compound, system, functional, remark, result
Si2H6 adsorbed on bare amorphous InGaZnO4, "coverage 0.86 per nm², intact", r²SCAN+rVV10, "one small patch, and a learned potential made the glass; at best metastable, as a reacted form is lower in r2SCAN+rVV10", d_min(H_ads-Ga_surf) 2.17 Å; maximum change in Si–H bond length upon adsorption 0.036 Å; largest change in Si–Si bond distance upon adsorption 0.013 Å
GeH4 on bare beta-Ga2O3(010), "coverage 0.73 per nm², intact", r²SCAN+rVV10, "the surface is metastable, as it has a lower form; at best metastable, as a reacted form is lower in r2SCAN+rVV10", d_min(H_ads-Ga_surf) 2.00 Å; maximum change in Ge–H bond length upon adsorption 0.031 Å
SiH4 on clean GaSb(110), "coverage 0.63 per nm², intact", r²SCAN+rVV10, -, d_min(H_ads-Ga_surf) 2.16 Å; maximum change in Si–H bond length upon adsorption 0.027 Å